Computed values

CoPdNi [P3m1, no. 156] / MACE-MPA-0 (machine-learned potential) (remark: without LO-TO splitting) / ω_max(Γ) 253 cm⁻¹
TiPdGe [P31m], neutral Ge vacancy (next to 3 Pd and 6 Ti), 27-atom cell / r²SCAN / DOS near EF (about ±0.4 eV) 0.616 states/eV per atom
Si₂GeC [P-4m2, no. 115] / revPBE (remark: doubtful: the cell and its end members may not have kept one structure) / mixing enthalpy with respect to F-43m SiGe and F-43m SiC 437.8 meV atom⁻¹
Sc2AlGaO6 [R3] / MACE-MPA-0 (machine-learned potential) / ΔHf -3.1 eV/atom